r2SCAN run on Ba2(CN2)F2 (P-3m1, trigonal) finished: low-frequency dielectric constant = 7.8
r2SCAN+rVV10 run on KLaGeSe4 (P21) finished: calculated Eg of the non-polar reference phase = 1.78 eV
r2SCAN run on rubidium sodium rhodium fluoride Rb2NaRhF6 (Fm-3m, cubic), at 300 K finished: 100 × F_cubic/F_harmonic at classical thermal displacements = 21, percent of heat-carrying phonon scattering due to four-phonon processes = 26, percentage contribution of tunneling to thermal conductivity = 11
r2SCAN run on zirconium ruthenium antimonide Zr6RuSb2 (P-62m, hexagonal) finished: λep = 0.95, percentage of the electron-phonon coupling constant λ from the three lowest branches = 44 %, Tc = 7.0 K, anisotropic superconducting transition temperature = 7.3 K, McMillan Tc = 7.2 K, Allen–Dynes Tc = 7.6 K
r2SCAN+U run on BaNiF4 (Cmc21) finished: percent a-axis strain at 1% volumetric strain = 0.11, axial strain εb (%) at a volume strain of 1% = 0.55, % change in c per 1% change in cell volume = 0.34
HSE06 + SOC run on AgAuIn2O4 (P-6m2) finished: ni at 600 K = 4e+17 cm⁻³, ni at 900 K = 4.5e+18 cm⁻³
PBEsol + SOC run on intermetallic HfRh4Zn2In (P4/mmm, tetragonal) finished: critical temperature Tc (Coulomb pseudopotential μ* = 0.10) = 0.00 K, critical temperature Tc (Coulomb pseudopotential μ* = 0.16) = 0.00 K
r2SCAN run on calcium yttrium sulfide CaYS2 (R-3m, rhombohedral) finished: λep = 0.34, percentage of the electron-phonon coupling constant λ from the three lowest branches = 47 %, Tc = 0.00 K, anisotropic superconducting transition temperature = 0.00 K, Sommerfeld constant γ including the electron-phonon factor (1 + λ) = 4.2 mJ/(K² mol of formula units), N_↑(EF) + N_↓(EF) = 0.33 per eV per atom
HSE06 + SOC run on ScSb3Te6 (R-3m, rhombohedral) finished: thermoelectric power of the undoped crystal at 600 K with density-of-states scattering = -236 μV K⁻¹, thermoelectric power of the undoped crystal at 900 K with density-of-states scattering = -216 μV K⁻¹
r2SCAN run on Sc5Sb4S (I4/mmm) finished: square root of the per-axis mean-square displacement (MSD) of Sc at 0 K = 0.053 Å, square root of the per-axis mean-square displacement (MSD) of Sb at 0 K = 0.036 Å, square root of the per-axis mean-square displacement (MSD) of S at 0 K = 0.057 Å
r2SCAN+U run on TiVO4 (Pmn21), at 300 K finished: 100 × F_cubic/F_harmonic at classical thermal displacements = 15, percent of heat-carrying phonon scattering due to four-phonon processes = 7, percentage contribution of tunneling to thermal conductivity = 4
r2SCAN run on high-temperature monoclinic BiPO4 finished: electronic part of the relative permittivity (εel) = 3.79, ionic permittivity = 18.7, refractive index = 1.95, birefringence = 0.118, below-gap reflectance = 0.103, electronic polarizability αe = 9.37 Å³ per formula unit
r2SCAN+U and HSE06 run on strontium vanadium oxide SrV4O10 (Cm, monoclinic) finished: electronic part of the relative permittivity (εel) = 6.68, ionic permittivity = 14.5, refractive index = 2.59, birefringence = 1.490, below-gap reflectance = 0.196, electronic polarizability αe = 30.1 Å³ per formula unit
r2SCAN + SOC run on barium vanadium nitride BaVN2 (Cmce, orthorhombic), electrons in the conduction band (remark: The undoped crystal's own electrons and holes change the coefficient by 10 μV/K or more up to 10¹⁸ per cm³ at 300 K, up to 10²⁰ at 600 K and up to 10²¹ at 900 K, and the second set's often at heavier doping and lower temperature too. Those values hang on the gap, and on giving electrons and holes the same relaxation time. r2SCAN usually makes a gap too narrow) finished: S at carrier concentration 1e+18 cm⁻³ and T = 600 K = -67 μV K⁻¹, S at carrier concentration 1e+19 cm⁻³ and T = 600 K = -133 μV K⁻¹, S at carrier concentration 1e+20 cm⁻³ and T = 600 K = -351 μV K⁻¹, S at carrier concentration 1e+21 cm⁻³ and T = 600 K = -208 μV K⁻¹
r2SCAN+rVV10 and r2SCAN run on COS (R3m) finished: vibrational frequency with the highest IR intensity = 2046 cm^-1, intensity of the strongest infrared line = 1488 km/mol, total intensity of the IR-active modes = 1509 km/mol, wavenumber of the highest-lying longitudinal polar phonon = 2135 cm^-1
r2SCAN+rVV10 run on strontium tin telluride SrSn2Te3 (Immm, orthorhombic) (remark: has imaginary modes) finished: softest phonon mode frequency (negative if unstable) = -39 cm^-1, maximum phonon wavenumber = 164 cm^-1, highest LO phonon frequency at Γ = 164 cm^-1